Computed values

OsRuAl4 (space group C2/m, no. 12) was studied in DFT-HSE06, where its computed band gap equals 0.78 eV. The (10-10) surface of alpha-quartz SiO2 (space group P3121) (10.0 Å film) was studied in HSE06+D3(BJ), where its computed band gap equals 5.62 eV. In experiments on bulk SiO2 (α-quartz, P3121), the band gap is 8.9 eV.